SrCa3O4 in R-3m by HSE06 → cell volume per atom 14.6 A^3/atom